DFT results

## HfSiTe (P4/nmm)
vdW-DF-cx results
interlayer sliding barrier: 14.43 meV Å⁻²
interlayer slip barrier (harder-to-shear interface if there are two): 14.43 meV Å⁻²

## 3R-niobium disulphide
r2SCAN+rVV10 results
interlayer sliding barrier: 1.55 meV Å⁻²
interlayer slip barrier (harder-to-shear interface if there are two): 1.55 meV Å⁻²

## V₂CuF₁₂ (P1̄)
r2SCAN+U+rVV10 results
interlayer sliding barrier: 1.74 meV Å⁻²

## SiNH (R3m)
r2SCAN+rVV10 results
interlayer sliding barrier: 0.83 meV Å⁻²

## GeSbTe₂I (P321)
r2SCAN+rVV10 results
interlayer sliding barrier: 0.76 meV Å⁻²
interlayer slip barrier (harder-to-shear interface if there are two): 0.86 meV Å⁻²

## TaSeS (C2)
r2SCAN+rVV10 results
interlayer sliding barrier: 0.27 meV Å⁻²
interlayer slip barrier (harder-to-shear interface if there are two): 0.28 meV Å⁻²

## WTeSe (P31c)
rev-vdW-DF2 results
interlayer sliding barrier: 0.23 meV Å⁻²
interlayer slip barrier (harder-to-shear interface if there are two): 0.23 meV Å⁻²

## Cr₈GaTe₁₆ (P3̄m1)
r2SCAN+rVV10 results
interlayer sliding barrier: 5.35 meV Å⁻²
interlayer slip barrier (harder-to-shear interface if there are two): 5.35 meV Å⁻²

## TaHS2 (P-62c)
r2SCAN+rVV10 results
interlayer sliding barrier: 0.13 meV Å⁻²
interlayer slip barrier (harder-to-shear interface if there are two): 0.13 meV Å⁻²

## Ba2Pt (R-3m)
r2SCAN+rVV10 results
interlayer sliding barrier: 0.81 meV Å⁻²
interlayer slip barrier (harder-to-shear interface if there are two): 0.81 meV Å⁻²

## AgSeO3 (C2/m)
vdW-DF-cx results
interlayer sliding barrier: 6.91 meV Å⁻²
interlayer slip barrier (harder-to-shear interface if there are two): 6.91 meV Å⁻²

## VAl₂Te₄ (R3̄m)
r2SCAN+rVV10 results
interlayer sliding barrier: 1.44 meV Å⁻²
interlayer slip barrier (harder-to-shear interface if there are two): 1.44 meV Å⁻²